TiN (100), bare, MoF6 adsorbed on a full inhibitor layer of butanethiol (bound by BuSH → C4H9S* + ½ H2; 5.6 per nm²), less one molecule per cell,, 1.78 nm² supercell / transition-state theory on rev-vdW-DF2//r²SCAN+rVV10 (remark: not checked against measurements; it binds more strongly between the inhibitors; the adsorbed precursor is ionized, so this holds only at about one per cell; the reference layer relaxed to a lower form; with estimated vibrations) / Arrhenius activation energy of molecular desorption at 400 °C: 0.75 eV / log10(k_des/s⁻¹) for molecular desorption at 250 °C: 8.0 / log10(k_des/s⁻¹) for molecular desorption at 400 °C: 9.7 / log10(k_des/s⁻¹) for molecular desorption at 550 °C: 10.7
H at an interstitial site in amorphous In-Ga-Zn oxide (In:Ga:Zn = 2:1:2 at. ratio), structure 2, 161 atoms per cell / r2SCAN (remark: a learned potential made the glass; the activation energy is too high, to judge by measurements) / percolation threshold energy for long-range hopping above the most stable site, charge state +1: 1.46 eV
SiBCN (amorphous, 8 at% H, model formula Si28B24N54C8H10), one H2 molecule, transition state at the bottleneck of one cell, ring of 8 Si, 3 B and 11 N atoms, centered 1.91 Å from the nearest atom of the unperturbed glass, shortest contact H–H 1.86 Å / r²SCAN+rVV10 (remark: the glass is a bond-switching model; for the intact gas, which may also react with the glass) / overall charge on the molecule by Bader partitioning: -0.03 e / molecular bond length: 0.744 Å / greatest distance moved by any atom of the glass: 0.08 Å / glass strain energy: 0.04 eV
an isolated pair of neutral He and Cd atoms, lowest electronic state found, positive if the Cd end is positive / scalar-relativistic r²SCAN / electric dipole moment μ(r = 1.3 Å): -3.94 D / electric dipole moment μ(r = 1.4 Å): -3.62 D / electric dipole moment μ(r = 1.5 Å): -3.28 D / electric dipole moment μ(r = 1.6 Å): -2.94 D / electric dipole moment μ(r = 1.8 Å): -2.30 D / electric dipole moment μ(r = 2 Å): -1.72 D
C [Fd-3m], Be migration by the interstitial mechanism, path: the lowest for long-range travel, charge +2 / HSE06 / migration barrier: 1.46 eV
monoclinic hafnium dioxide [P2_1/c, No. 14], Ca–Si complex (Ca_{Hf}–Si_{Hf}), C1 geometry, q = -2 / r2SCAN (remark: the structure may be metastable in r2SCAN) / average Si–O bond length over 3 bonds to the defect Si: 1.652 Å / net spin magnetic moment: 0 Bohr magnetons
the gas-phase ligand exchange Rh(acac)3 + BH3 → RhH(acac)2 + BH2OC(CH3)(CHC(CH3)(O)), acac: acetylacetonate / ωB97M-V//ωB97X-D3(BJ) (remark: not checked against measurements) / enthalpy of reaction at 298 K: -112.8 kJ mol⁻¹ / ΔGr at 1 bar and 100 °C: -130.5 kJ mol⁻¹ / ΔGr at 1 bar and 200 °C: -136.1 kJ mol⁻¹ / ΔGr at 1 bar and 300 °C: -141.8 kJ mol⁻¹ / ΔGr at 1 bar and 400 °C: -147.5 kJ mol⁻¹
gas-phase dissociation TiMeF3 → TiMeF2 + F / B2GP-PLYP-D3(BJ)//ωB97X-D3(BJ) (remark: not checked against measurements) / bond dissociation energy at 0 K: 6.03 eV
α-cristobalite SiO2(101) at a single-silanol coverage of 4.9 groups/nm², etch step (*CH2)(*O)2SiF + HF(g) + HF(g) → (*CH2)(*O)SiF2 + *OH + HF(g) (HF breaking the Si-O back bond, with a second HF as the proton's relay; CH2 in place of one of the site's O neighbours), 1.63 nm² surface cell / r²SCAN+rVV10 / highest occupied level of the slab relative to the vacuum level before reaction: -8.19 eV / pre-reaction lowest unoccupied energy level of the slab with respect to vacuum: -1.49 eV / change in outward dipole moment per cell from the initial surface to the transition state: -0.03 e Å
N at the Σ3 (111)[1-10] symmetric tilt grain boundary (coherent twin) in fcc Rh, interstitial, 1.33 solute atoms per nm² / LAK + Landauer transport (remark: the same calculation in r2SCAN missed its lab check on pure metals' clean boundaries; the solute hardly binds there; the solute's site lies off the boundary plane; may not be converged) / solute-induced increase in specific grain boundary resistance: 0.0446 fΩ m² / RA: 0.112 fΩ m² / mean reflection coefficient for electrons: 20.0 % / Landauer conductance per unit area: 1.791 ×10¹⁵ S/m²
titanium diboride [P6/mmm, No. 191], interstitial H (H_{i}) diffusion, highest TS for 2D diffusion in the (001) plane, H coordination: 2 B + 2 Ti / r2SCAN / lower H vibrational frequency ħω normal to the jump path in a rigid host lattice: 195 meV / upper local-mode energy ħω_⊥ of hydrogen transverse to the path (frozen host): 259 meV
bare Pt(111), one impact of a neutral 6.8 eV Xe atom, incident at 45° from the normal, on a line that passes 0.88 Å from Pt at the top and 1.29 Å from Pt at the top, slab at 0 K, depths below the host's highest atom, negative above it / r²SCAN molecular dynamics (remark: one trajectory, not a mean) / potential energy change ΔV at 119.5 fs along the trajectory: 3.34 eV / potential energy change ΔV at 143 fs along the trajectory: 1.89 eV / potential energy change ΔV at 202.8 fs along the trajectory: 1.97 eV / potential energy change ΔV at 232.1 fs along the trajectory: 2.20 eV / potential energy change ΔV at 261.4 fs along the trajectory: 2.07 eV / potential energy change ΔV at 320.4 fs along the trajectory: 1.48 eV
cation-codoped polar orthorhombic ZrO2 containing La (6.25% of cation sites) and Ta (6.25% of cation sites), 0 GPa, one Zr28La2Ta2O64 quasirandom supercell, spatially uniform +P to −P switching, tetragonal pathway / HSE06 on r²SCAN+rVV10 geometries / calculated band gap Eg (at the transition state): 5.4 eV
amorphous Si:H at 10 at.% H concentration (cell composition H12Si108), one HF molecule, lowest-energy solute site in one amorphous cell, centred 2.43 Å from the nearest atom of the solute-free host, minimum solute–host separation r(H–H) = 1.60 Å / rev-vdW-DF2 on r²SCAN+rVV10 geometries (remark: not checked against measurements; a learned potential made the glass; for the intact gas, which may also react with the glass) / E_sol (vs. free gas, < 0 if bound): -0.39 eV
amorphous oxide with a metal composition of In:Ga:Zn = 1:1:2, In atom (neighbours O at 2.10, 2.16, 2.18, 2.19, 2.20 and 2.34 Å; nearest metal Zn at 3.11 Å; 3.91 Å from the defect) at interstitial H (charge 0; as H on metal; nearest metals Zn at 1.7 Å, In at 1.8 Å, Zn at 2.7 Å, Ga at 3.3 Å and In at 3.4 Å) / r2SCAN (remark: a learned potential made the glass; the structure isn't a minimum in HSE06; this method's Ga and In couplings were 30 to 70% too small in two measured radicals; the isotropic part lacks core polarization; this form is never the stable one in HSE06) / A_iso(¹¹⁵In): -118 MHz / weakest principal hyperfine coupling to the indium-115 nucleus: -115 MHz / ¹¹⁵In A-tensor principal value (middle by absolute value): -118 MHz / ¹¹⁵In hyperfine coupling tensor principal component (largest in magnitude): -120 MHz
gas-phase reaction B(vinyl)3 → BH(vinyl)2 + C2H2 / r²SCAN-D4//PBE0-D3(BJ) (remark: not checked against measurements) / one-step enthalpic barrier at 298 K: 217.8 kJ mol⁻¹
surface reaction CH3CH_ads → CH3_ads + CH_ads on tetragonal WSi2(112), Si termination / RPBE//rev-vdW-DF2 (remark: not checked against measurements; the surface itself rearranges) / energy change of the surface reaction, each species adsorbed on its own: -0.83 eV
isolated neutral V–Mn atom pair, lowest-energy electronic solution found, vs. two non-interacting atoms / scalar-relativistic r²SCAN (remark: not checked against measurements) / interaction energy at a separation of 0.5 Å: 1047.6 eV / interaction energy at a separation of 0.6 Å: 527.0 eV / interaction energy at a separation of 0.7 Å: 274.9 eV
amorphous Ta2O5 with 4.7 OH/nm², reaction Hf(OtBu)4 → Hf(OtBu)3* + OtBu* (Hf(OtBu)4 = tetrakis(tert-butoxo)hafnium), 1.27 nm² supercell / optB88-vdW//r²SCAN+rVV10 (remark: r2SCAN+rVV10 missed its lab check on barriers; crowded by its periodic images; one patch of a glass that a learned potential made; the slab has a lower form) / activation barrier from the adsorbed state: 0.70 eV / apparent barrier (transition state vs. separated reactants): -1.97 eV
gaseous GeMe3(O2CH), name: (formato)trimethylgermane / ωB97M-V without VV10//ωB97X-D3(BJ) / dipole moment: 2.43 D
aqueous conversion of [Cu(C2H4NO2)(H2O)] (T-shaped, singlet, ligand bound by 1 amine N and 1 carboxyl O) to [Cu(C2H4NO2)(H2O)3] (tetrahedral, singlet, ligand bound by 1 amine N), balanced by liquid water; ligand, in any protonation state: glycinate / ωB97M-V/SMD//B3LYP-D4 with 12 explicit outer waters and a learned potential's vibrations (remark: not checked against measurements; unsure by about 10 kJ/mol) / standard Gibbs free energy change at 25 °C: 19.0 kJ mol⁻¹
gas-phase dissociation SiPh(OMe)⁻ → Si(OMe)⁻ + Ph / ωB97M-V//ωB97X-D3(BJ) (remark: not checked against measurements) / energy change on dissociation at 0 K: 3.83 eV
aqueous cleavage of the Si-O bond of SiF2-O in the ring SiF2O(SiH2O)4 (a cluster model of SiO2) by HF2⁻, microsolvated by 3 extra waters, 1 mol/L etchant, associative route / r²SCAN-D4/SMD//B3LYP-D4 (remark: this method missed its lab check) / G(TS4) − G(separated reactants) for Si-O cleavage at 25 °C: -5.2 kJ mol⁻¹ / product-complex free energy at 25 °C, referenced to the free reactants: -19.2 kJ mol⁻¹
interstitial K atom in hydrogenated amorphous carbon (a-C:H) containing 36 at.% H, defect charge 0, energetically preferred site of each cell, arithmetic mean over cells / r2SCAN (remark: this method missed its lab check; the glass is a bond-switching model; charge or spin leaves the guest in some cells; an electronic state is unsure) / separation of the potassium atom from its closest neighbor: 2.62 Å
aluminium nitride [P6_3mc, No. 186], (10-10) cleavage through a layer of substitutional As on N sites, wurtzite, 1.62 As atoms/nm² (1 per 4 primitive surface cells), charge-neutral supercell, cleaved across an interlayer spacing of 1.79 Å, both faces terminated by Al and N / PBEsol on rescaled r²SCAN geometries (remark: not checked against measurements) / rigid ΔW_sep per As atom (doped minus pure crystal): -2.10 eV / maximum traction under rigid separation (estimated at the r2SCAN peak-traction opening): 39.2 GPa / relative change in peak traction compared with the pure crystal, estimated at the r2SCAN peak opening: -7.0 %
the reaction B2* → 2 B* on Si-terminated NiSi2(111) / rev-vdW-DF2 / stretched B–B distance of the dissociating bond in the transition state: 2.39 Å / magnitude of the imaginary frequency at the transition state in the rigid-slab approximation: 209 cm^-1 / net Bader charge of the adsorbate at the transition state: -1.82 e / zero-point vibrational energy correction to the forward reaction barrier: -0.05 eV
rutile TiO2 supercell (8 formula units) containing 1 oxygen vacancy and 2 La substituting for Ti, lowest-energy configuration found, (001) film under 0% biaxial strain, space group P1, ideal rutile axes with a ≤ b / PBEsol on r²SCAN+rVV10 geometries (remark: not checked against measurements; the rutile cell is partly reconstructed) / ⟨Z*aa⟩ of O: -2.44 e / average Born dynamical charge of O along b: -2.51 e / Born effective charge along c averaged over all O ions: -2.83 e
mono-Cl-terminated Si(100)-(2×1) (one Cl bonded to each dimer atom), etch step (*Ge)2(*SiCl)SiCl + Cl(g) → (*Ge)2SiCl2 + *SiCl• (Cl• breaking the Si-Si dimer bond; Ge in place of two of the site's Si neighbours), 1.18 nm² surface cell / r²SCAN+rVV10 (remark: a structure isn't fully relaxed; its electronic state is in doubt; other bonds change too; the etchant has already bound at the start; the path was followed in a higher electronic state; the saddle may be that of another motion) / zero-point correction to the activation barrier (from an intermediate): -0.03 eV
the gas-phase dissociative ionization e⁻ + WF4Cl → WF3Cl + F⁺ + 2 e⁻ / B2GP-PLYP-D3(BJ)//ωB97X-D3(BJ) (remark: not checked against measurements; a ground state's spin is unsure) / thermochemical threshold at 0 K: 22.21 eV
monoclinic (P21/c) HfO2 with Ca on 6.25% of the cation sites and compensating vacancies on 3.12% of the O sites, clamped to the polar phase's (111) plane at +2% biaxial strain, in its own lowest orientation, one quasi-random Hf30Ca2O62 cell / HSE06 on r²SCAN+rVV10 geometries (remark: not checked against measurements) / calculated band gap Eg (counting any defect levels): 5.1 eV
the reaction CH2CHC* → CHCHC* + H* on Ir(211) / harmonic transition-state theory on r²SCAN+rVV10//rev-vdW-DF2 (remark: the same calculation in rev-vdW-DF2 missed its lab check on barriers) / log10(k1/s⁻¹), forward step, T = 200 °C: 12.8 / log10(k1/s⁻¹), forward step, T = 300 °C: 12.9 / log10(k1/s⁻¹), forward step, T = 400 °C: 12.9 / log10 of the backward rate constant in site⁻¹ s⁻¹ at 300 °C and unit coverages: 5.3
Co monomer on a monolayer of Ru strained pseudomorphically to Ta(110) / transition-state theory on PBEsol (remark: not checked against measurements; it's partly embedded in the top layer; functionals disagree on its spin; the clean slab's structure differs between functionals; the added element's arrangement is assumed; the prefactor is assumed, and may be tenfold off) / site-to-site jump frequency per path along the easiest direction at 25 °C: 870 s⁻¹ / site-to-site jump frequency per path along the easiest direction at 100 °C: 100000 s⁻¹ / site-to-site jump frequency per path along the easiest direction at 250 °C: 2.6e+07 s⁻¹ / site-to-site jump frequency per path along the easiest direction at 400 °C: 6.1e+08 s⁻¹